Calculated properties

monoclinic Pt3P2 in #15 | r2SCAN | 5d orbital population per Pt atom (occupied states): 8.7 | occupied Pt 5d band centre relative to EF: -4.15 eV | 3p orbital population per P atom (occupied states): 3.4 | occupied P 3p band centre relative to EF: -5.28 eV
orthorhombic ThMnTe3 in #63 | r2SCAN+rVV10 | c-axis hole effective mass: 0.18 mₑ | hole effective mass along [100]: 0.59 mₑ | m*h,b: 0.61 mₑ
tetragonal CeTeCl in #129 | r2SCAN+rVV10 | m*_DOS (electrons): 1.1 mₑ | Nc at 300 K: 2.7e+19 cm⁻³ | energy of the next same-spin conduction band above the lowest conduction band: 0.05 eV | effective mass (holes): 4.3 mₑ | mdh*: 3.6 mₑ | NV (300 K): 1.7e+20 cm⁻³
Fe3PtAs4 in Pm | r2SCAN | N(EF) with SOC: 0.44 per eV per atom
orthorhombic SnZnBa2Se5 in #36 | r2SCAN+rVV10 | principal component of the electric field gradient at the zinc site: 5.48 ×10²¹ V/m² | zinc electric field gradient (EFG) asymmetry parameter: 0.55 | unsigned quadrupole coupling constant (QCC) of Zn: 16.2 MHz | Zn NQR frequency ν_NQR (highest line): 4.60 MHz | principal component of the electric field gradient at the tin site: -10.1 ×10²¹ V/m² | tin electric field gradient (EFG) asymmetry parameter: 0.25
cubic InFe4Hf in #216 | r2SCAN | 5p orbital population per In atom (occupied states): 2.7 | occupied In 5p band centre relative to EF: -3.45 eV
Ti2Ni2RhIrGa2 in P-4m2 | r2SCAN | shear modulus: 59.8 GPa | Young's modulus: 163 GPa | negative ratio of transverse to axial strain: 0.37 | density: 9.97 g cm⁻³ | bulk modulus (K): 203 GPa | elastic anisotropy (universal index): 3.7
tetragonal Co3Ti5 in #123 | r2SCAN (remark: metallic, and in good metals electrons carry most of the heat) | B/G: 1.78 | longitudinal speed of sound: 6.40 km/s | shear-wave speed cs: 3.63 km/s | average sound velocity: 4.03 km/s | TD: 496 K | minimum lattice thermal conductivity κ_min: 1.3 W/(m K)
MgAg5Al2 in I4/mmm | r2SCAN | formation energy from the elements: -0.08 eV atom⁻¹
monoclinic C7H5N4Tl in #15 | r2SCAN+rVV10 | V/N: 11.2 Å³ per atom
cubic AlPdNiMn in #216 | r2SCAN | plasma frequency ωp: 6.99 eV | RMS Fermi velocity: 6.80 ×10⁵ m/s | resistivity–mean free path product (ρλ): 7.72 ×10⁻¹⁶ Ω m² | transport spin polarisation: 47 %
tetragonal Al3Pd4ScLa2 in #115 | r2SCAN | formation energy from the elements: -0.86 eV atom⁻¹